Calculations on K2RuF6 (P-3m1) with GGA-PBEsol yield an elastic stiffness c13 of 16.63 GPa, an elastic stiffness c33 of 39.94 GPa, an elastic stiffness c44 of 7.46 GPa, a maximum atom-resolved spin moment of 1.251 μB, a Poisson's ratio (Hill) of 0.329 and a longitudinal sound speed in the polycrystalline material of 3.402 km s⁻¹.